First-principles data

According to r2SCAN+rVV10 with HSE06 band edges, Co on In's site in In2Te2Se [Cc] (site 4a at 0.05 0.26 0.51) has an emission bandwidth at 300 K for electron capture by a center of charge 0 of 0.23 eV.
At the DFT (r2SCAN) level, the (001) surface of orthorhombic Ca1 Ni2 O5 [Pmmn, orthorhombic] (top layer 2 O, then Ca and O) shows a theoretical surface bandgap E_g of 0.00 eV.
According to r2SCAN+rVV10 with HSE06 band edges, interstitial Te in Bi6TeO12 [R-3] (remark: further charges may be stable) has a charge-state transition level (4+/6+) referenced to the VBM of 1.39 eV, a charge-state transition level (4+/6+) under the CBM of 2.13 eV, a charge-state transition level (2+/4+) referenced to the VBM of 1.66 eV and a charge-state transition level (2+/4+) under the CBM of 1.86 eV.
According to r2SCAN+rVV10 with HSE06 band edges, F_Te in tetragonal Ag1 In3 P2 Te2 [P4̄m2, tetragonal] (in the growth that favours it most) (remark: further charges may be stable) has a midgap formation energy of 1.01 eV.
According to hybrid DFT (HSE06), the (100) surface of YScS3 [Pnma] (ending in 2 S over Y, from the bulk band edges) has an E_vac − E_CBM of 3.65 eV.
According to r2SCAN+rVV10, the (001) surface of TiSe3 [P21/m] (ending in 2 Se over Ti, from the bulk band edges) has an E_vac − E_CBM of 4.91 eV.
At the r2SCAN with HSE06 band edges level, F_O in α-AgI₃O₈ (site 4c at 0.08 0.25 0.41) shows a zero-phonon line energy E_ZPL for capture of an electron by the defect with charge 0 of 2.06 eV, a Franck–Condon shift for electron capture at charge 0 of 0.83 eV, an average vibrational quantum for electron capture by a centre of charge 0 of 43 meV, a classical electron capture barrier for charge state 0 of 0.46 eV, an E_em (radiative e⁻ capture, initial charge 0) of 1.23 eV and an emission bandwidth at 300 K for electron capture by a center of charge 0 of 0.54 eV.
According to DFT (r2SCAN), a neutral S vacancy in AgCd2GaS4 [Pmn21] (site 2a at 0 0.82 0.16, S-rich) has a defect formation enthalpy ΔH_f of 2.62 eV.